First-principles data

Calculations on an O atom (bonded to 2 In and 1 Ga; 2.77 Å from the defect) at an O vacancy holding one H (charge +1; as H on metal; the missing O was bonded to 2 In, 1 Ga and 1 Zn; nearest metals Ga at 2.1 Å, In at 2.2 Å, Zn at 2.3 Å, In at 2.9 Å and Ga at 3.5 Å) in amorphous InGaZnO_x (In/Ga/Zn molar ratio 2/3/1) with r2SCAN (remark: such values missed their lab check; a learned potential made the glass) yield a ¹⁷O quadrupolar coupling constant C_Q of 5.34 MHz and a η (EFG) of 0.71.
Calculations on an O atom (bonded to 1 In and 2 Zn; 3.14 Å from the defect) at an O vacancy (charge +2; the missing O was bonded to 1 Ga and 3 Zn; nearest metals Zn at 2.2 Å, Ga at 2.2 Å, Zn at 2.2 Å, Zn at 2.6 Å and Ga at 3.2 Å) in amorphous InGaZnO_x (In/Ga/Zn molar ratio 2/1/3) with LAK on r2SCAN geometries (remark: such values missed their lab check; a learned potential made the glass; includes a lasting rearrangement of the glass) yield a ¹⁷O quadrupolar coupling constant C_Q of 4.09 MHz.
With r2SCAN with semicore states, we obtain for an O atom (bonded to 3 Ga at 1.84 to 2.01 Å) in amorphous ternary oxide containing gallium and zinc in a mole ratio of 1 to 1 (defect-free, quenched sample 4) (remark: such values missed their lab check; a learned potential made the glass) a ¹⁷O quadrupolar coupling constant C_Q of 5.10 MHz.
With LAK on r2SCAN geometries, we obtain for an O atom (bonded to 2 Ga and 1 Zn; 3.80 Å from the defect) at interstitial H (charge +1; as a hydroxyl; nearest metals In at 2.6 Å, In at 2.6 Å, Ga at 2.6 Å, Ga at 2.7 Å and In at 3.0 Å) in amorphous InGaZnO_x (In/Ga/Zn molar ratio 3/2/1) (remark: such values missed their lab check; a learned potential made the glass) a ¹⁷O quadrupolar coupling constant C_Q of 4.51 MHz.
Calculations on an O atom (neighbours Ga at 1.86 Å (which has 5 O), Zn at 1.96 Å (4 O), Ga at 1.98 Å (5 O), Ga at 2.22 Å (4 O); 2.44 Å from the defect) at interstitial H (charge -1; as H on metal; nearest metals Ga at 1.6 Å, Zn at 2.4 Å, Ga at 2.8 Å, Zn at 2.9 Å and Ga at 3.0 Å) in amorphous InGaZnO_x (In/Ga/Zn molar ratio 1/4/1) with HSE06 on r2SCAN geometries (remark: such values missed their lab check; a learned potential made the glass; usually not the lowest form at this charge) yield a ¹⁷O quadrupolar coupling constant C_Q of 2.92 MHz and a η (EFG) of 0.89.
Calculations on an O atom (bonded to 2 In and 1 Ga; to 3 In and 1 Ga without the defect; 2.85 Å from the defect) at an O vacancy holding one H (charge +1; as H on metal; the missing O was bonded to 1 In and 2 Ga; nearest metals Ga at 1.9 Å, Ga at 2.5 Å, In at 2.6 Å, In at 2.9 Å and Ga at 3.6 Å) in amorphous ternary oxide containing indium and gallium in a mole ratio of 2 to 1 with LAK on r2SCAN geometries (remark: such values missed their lab check; a learned potential made the glass) yield a ¹⁷O quadrupolar coupling constant C_Q of 4.42 MHz.
Calculations on an O atom (bonded to 3 Ga; 3.53 Å from the defect) at an O vacancy with two H 4.2 and 7.2 Å away (charge +2; as one H on metal and a hydroxyl; the missing O was bonded to 3 Ga; the metals nearest to the vacant site are Ga at 1.9 Å, Ga at 2.2 Å, Ga at 2.3 Å, Ga at 3.0 Å and Ga at 3.0 Å) in amorphous ternary oxide containing indium and gallium in a mole ratio of 1 to 5 with HSE06 on r2SCAN geometries (remark: such values missed their lab check; a learned potential made the glass) yield a ¹⁷O quadrupolar coupling constant C_Q of 5.68 MHz.